gaseous RuH2Cl (name: chlorodihydridoruthenium) was studied in ωB97M-V//ωB97X-D3(BJ) (remark: not checked against measurements; a species has a lower, rearranged form), where its vertical ionization energy equals 8.86 eV, its vertical electron affinity equals 1.45 eV and its adiabatic electron affinity equals 2.38 eV.
gaseous LiBr (name: lithium bromide) was studied in CCSD(T)//ωB97X-D3(BJ) (remark: not checked against measurements), where its vertical ionization energy equals 9.23 eV, its adiabatic ionization energy equals 8.98 eV, its vertical electron affinity equals 0.61 eV, its adiabatic electron affinity equals 0.66 eV and its anion vertical detachment energy equals 0.69 eV.
gaseous AlMeI (name: iodo(methyl)aluminium) was studied in CCSD(T)//ωB97X-D3(BJ) (remark: not checked against measurements), where its vertical ionization energy equals 7.50 eV, its vertical electron affinity equals 1.34 eV, its adiabatic electron affinity equals 1.85 eV and its anion vertical detachment energy equals 2.21 eV.
Within PBE0-D3(BJ)//ωB97X-D3(BJ), gaseous BrF4 (name: bromine tetrafluoride) (remark: not checked against measurements) is found to have a vertical ionization energy of 12.37 eV, an adiabatic ionization energy of 10.92 eV, a vertical electron affinity of 3.82 eV, an adiabatic electron affinity of 5.16 eV and an anion vertical detachment energy of 5.73 eV.
Within r2SCAN-D4//ωB97X-D3(BJ), gaseous SiH2Br (name: bromosilyl radical) (remark: not checked against measurements) is found to have a vertical ionization energy of 8.80 eV, a vertical electron affinity of 1.09 eV, an adiabatic electron affinity of 1.83 eV and an anion vertical detachment energy of 2.43 eV.
gaseous MoCp(NH2) (name: amido(cyclopentadienyl)molybdenum) was studied in B2GP-PLYP-D3(BJ)//ωB97X-D3(BJ) (remark: not checked against measurements), where its vertical ionization energy equals 6.19 eV and its adiabatic ionization energy equals 6.02 eV.
Within r2SCAN-D4//ωB97X-D3(BJ), gaseous AsHF (name: fluorohydridoarsenic) (remark: not checked against measurements) is found to have a vertical ionization energy of 9.48 eV, an adiabatic ionization energy of 9.41 eV, a vertical electron affinity of 1.02 eV, an adiabatic electron affinity of 1.13 eV and an anion vertical detachment energy of 1.20 eV.
gaseous Rh(acac)(C2H4) (name: (acetylacetonato)(ethylene)rhodium) was studied in PBE0-D3(BJ)//ωB97X-D3(BJ) (remark: not checked against measurements), where its vertical ionization energy equals 7.06 eV, its adiabatic ionization energy equals 6.93 eV, its vertical electron affinity equals 0.48 eV, its adiabatic electron affinity equals 1.02 eV and its anion vertical detachment energy equals 1.76 eV.
Within B2GP-PLYP-D3(BJ)//ωB97X-D3(BJ), gaseous Re(OH)3 (name: trihydroxorhenium) (remark: not checked against measurements) is found to have a vertical ionization energy of 7.74 eV, a vertical electron affinity of 0.39 eV, an adiabatic electron affinity of 0.55 eV and an anion vertical detachment energy of 1.65 eV.
gaseous SeH(NCO) (name: hydrido(isocyanato)selenium) was studied in PBE0-D3(BJ)//ωB97X-D3(BJ) (remark: not checked against measurements), where its vertical ionization energy equals 9.20 eV, its adiabatic ionization energy equals 9.04 eV, its adiabatic electron affinity equals 1.54 eV and its anion vertical detachment energy equals 3.31 eV.
gaseous Ni(acac) (name: (acetylacetonato)nickel) was studied in PBE0-D3(BJ)//ωB97X-D3(BJ) (remark: not checked against measurements), where its vertical ionization energy equals 7.25 eV, its adiabatic ionization energy equals 7.14 eV, its vertical electron affinity equals 0.25 eV, its adiabatic electron affinity equals 0.36 eV and its anion vertical detachment energy equals 0.63 eV.
gaseous NbO2(OH) (name: hydroxodioxoniobium) was studied in ωB97M-V//ωB97X-D3(BJ) (remark: not checked against measurements), where its vertical ionization energy equals 10.61 eV, its adiabatic ionization energy equals 10.11 eV, its vertical electron affinity equals 1.81 eV, its adiabatic electron affinity equals 1.99 eV and its anion vertical detachment energy equals 2.14 eV.
gaseous SnMe2F2 (name: difluorodimethyltin) was studied in B2GP-PLYP-D3(BJ)//ωB97X-D3(BJ) (remark: not checked against measurements), where its vertical ionization energy equals 10.94 eV, its adiabatic ionization energy equals 10.12 eV, its adiabatic electron affinity equals 0.55 eV and its anion vertical detachment energy equals 2.44 eV.
Within r2SCAN-D4//ωB97X-D3(BJ), gaseous TeHBr (name: bromohydridotellurium) (remark: not checked against measurements) is found to have a vertical ionization energy of 8.64 eV, an adiabatic ionization energy of 8.62 eV, a vertical electron affinity of 0.93 eV, an adiabatic electron affinity of 1.97 eV and an anion vertical detachment energy of 2.73 eV.
Within r2SCAN-D4//ωB97X-D3(BJ), gaseous SiOF(OH) (name: fluoro(hydroxo)oxosilicon) (remark: not checked against measurements) is found to have a vertical ionization energy of 11.43 eV, an adiabatic ionization energy of 10.85 eV, a vertical electron affinity of 0.32 eV, an adiabatic electron affinity of 1.17 eV and an anion vertical detachment energy of 2.38 eV.
Within r2SCAN-D4//ωB97X-D3(BJ), gaseous Al(GeH3)Cl2 (name: dichloro(germyl)aluminium) (remark: not checked against measurements) is found to have a vertical ionization energy of 10.03 eV, an adiabatic ionization energy of 9.23 eV, a vertical electron affinity of 0.40 eV, an adiabatic electron affinity of 1.42 eV and an anion vertical detachment energy of 2.36 eV.
Within r2SCAN-D4//ωB97X-D3(BJ), gaseous IrO4 (name: iridium tetroxide) (remark: not checked against measurements; the double hybrid and the other functionals disagree) is found to have a vertical ionization energy of 9.93 eV.
gaseous BH2(NHMe) (name: (methylamino)borane) was studied in PBE0-D3(BJ)//ωB97X-D3(BJ), where its vertical ionization energy equals 10.17 eV.
Within PBE0-D3(BJ)//ωB97X-D3(BJ), gaseous SiH(NSi2H6) (name: (disilylamido)hydridosilicon) (remark: not checked against measurements) is found to have a vertical ionization energy of 8.58 eV, an adiabatic ionization energy of 7.99 eV, a vertical electron affinity of 0.62 eV, an adiabatic electron affinity of 0.94 eV and an anion vertical detachment energy of 1.20 eV.
gaseous RuO2Cl2 (name: dichlorodioxoruthenium) was studied in CCSD(T)//ωB97X-D3(BJ) (remark: not checked against measurements), where its vertical ionization energy equals 10.26 eV, its adiabatic ionization energy equals 10.16 eV, its vertical electron affinity equals 2.78 eV, its adiabatic electron affinity equals 3.35 eV and its anion vertical detachment energy equals 3.38 eV.
Within B2GP-PLYP-D3(BJ)//ωB97X-D3(BJ), gaseous SiH2(NiPr2) (name: (diisopropylamido)dihydridosilicon) (remark: not checked against measurements) is found to have a vertical ionization energy of 6.65 eV, an adiabatic ionization energy of 5.90 eV, a vertical electron affinity of 0.21 eV, an adiabatic electron affinity of 0.97 eV and an anion vertical detachment energy of 1.75 eV.
gaseous MoH(CO) (name: carbonylhydridomolybdenum) was studied in PBE0-D3(BJ)//ωB97X-D3(BJ) (remark: not checked against measurements), where its vertical ionization energy equals 8.04 eV, its adiabatic ionization energy equals 7.11 eV and its vertical electron affinity equals 0.80 eV.
gaseous TiCp2Me (name: bis(cyclopentadienyl)(methyl)titanium) was studied in PBE0-D3(BJ)//ωB97X-D3(BJ) (remark: not checked against measurements), where its vertical ionization energy equals 6.29 eV, its adiabatic ionization energy equals 6.26 eV, its vertical electron affinity equals 0.14 eV, its adiabatic electron affinity equals 0.36 eV and its anion vertical detachment energy equals 0.39 eV.
gaseous COCl2 (name: carbonyl chloride) was studied in B2GP-PLYP-D3(BJ)//ωB97X-D3(BJ), where its vertical ionization energy equals 11.94 eV and its adiabatic ionization energy equals 11.51 eV.
Within CCSD(T)//ωB97X-D3(BJ), gaseous SiH2(OMe)2 (name: dimethoxysilane) (remark: not checked against measurements) is found to have a vertical ionization energy of 10.87 eV and an adiabatic ionization energy of 10.11 eV.
gaseous norbornadiene (name: bicyclo[2.2.1]hepta-2,5-diene) was studied in PBE0-D3(BJ)//ωB97X-D3(BJ), where its vertical ionization energy equals 8.41 eV and its adiabatic ionization energy equals 7.99 eV.
gaseous MoF5(NHMe) (name: pentafluoro(methylamido)molybdenum) was studied in B2GP-PLYP-D3(BJ)//ωB97X-D3(BJ) (remark: not checked against measurements), where its vertical ionization energy equals 10.96 eV, its vertical electron affinity equals 2.56 eV, its adiabatic electron affinity equals 3.28 eV and its anion vertical detachment energy equals 3.59 eV.
Within PBE0-D3(BJ)//ωB97X-D3(BJ), gaseous TiF3Cl (name: chlorotrifluorotitanium) is found to have a vertical ionization energy of 12.66 eV.
gaseous TiHCl (name: chlorohydridotitanium) was studied in CCSD(T)//ωB97X-D3(BJ) (remark: not checked against measurements), where its vertical ionization energy equals 8.09 eV, its adiabatic ionization energy equals 7.78 eV and its vertical electron affinity equals 0.88 eV.
gaseous WI6 (name: tungsten hexaiodide) was studied in r2SCAN-D4//ωB97X-D3(BJ) (remark: not checked against measurements; the neutral has a lower form), where its vertical ionization energy equals 8.11 eV, its adiabatic ionization energy (the cation is rearranged) equals 7.52 eV and its adiabatic electron affinity equals 3.95 eV.
gaseous Pt(MeCp) (name: (methylcyclopentadienyl)platinum) was studied in r2SCAN-D4//ωB97X-D3(BJ) (remark: not checked against measurements), where its vertical ionization energy equals 7.17 eV, its vertical electron affinity equals 1.18 eV and its adiabatic electron affinity (the anion is rearranged) equals 1.33 eV.
Within r2SCAN-D4//ωB97X-D3(BJ), gaseous BMe (name: methylboron) (remark: this method's mean absolute error is over its lab check's limit) is found to have a vertical ionization energy of 8.42 eV.